Computed values

[GGA-PBEsol] ordered Ga0.5Al0.5BN2 (Amm2), (001) in-plane biaxial strain of -2.25%, no out-of-plane cell relaxation: energy relative to the unstrained cell = 16.93 meV/atom, mean in-plane stress, positive in tension = -14.77 GPa
[HSE06] Pb4SbBiO (I4mm): volume = 29.1 Å³ per atom
[optB88-vdW] La3AlS (Pm-3m) (remark: without LO-TO splitting): top optical phonon = 358 cm⁻¹
[PET-MAD-S 1.6 (machine-learned potential)] wurtsalt ZnZrN2 (P3m1), +3% biaxial strain in the (0001) plane, other dimensions held: energy relative to the unstrained cell = 31.29 meV/atom, mean in-plane stress, positive in tension = 12.71 GPa
[DD-r2SCANH] ordered PtSe0.5S0.5 (Fmmm), -0.75% uniaxial deformation along [100]: calculated band gap = 1.00 eV
[GGA-PBEsol] Mg4Cd2Te3S3 (P1): hole mass (harmonic mean over directions) = 0.466 m_e, shear modulus (Hill average) = 14.62 GPa, Young's modulus (Hill average) = 39.71 GPa, Poisson's ratio (Hill average) = 0.358, longitudinal speed of sound in a polycrystal = 4.082 km/s
[GGA-PBEsol] YCuBC (P4/nmm): lowest optical phonon at the zone centre (negative if imaginary) = 124.6 cm⁻¹, resistivity from phonons at 300 K (in the basal plane) = 20.80 μΩ cm, resistivity from phonons at 300 K (along c) = 40.92 μΩ cm, electron-phonon coupling constant λ = 0.480, electrons' mean free path at 300 K = 7.996 nm
[HISS] RuSn (P213): volume = 16.7 Å³ per atom
[GGA-PBEsol] InB3Sb4 (Cm): lowest optical phonon at the zone centre (negative if imaginary) = 30.13 cm⁻¹
[GGA-PBEsol] LaCdAsO (P4/nmm): elastic Debye temperature = 285.6 K
[PET-OMAD-S (machine-learned potential)] rhombohedral LAO (R-3c), -1.6% uniaxial deformation along [0001]: energy relative to the unstrained cell = 3.529 meV/atom, uniaxial stress, positive in tension = -6.564 GPa
[GGA-PBEsol] Na2CdPbO4 (I-42m) (remark: without LO-TO splitting): top optical phonon = 548 cm⁻¹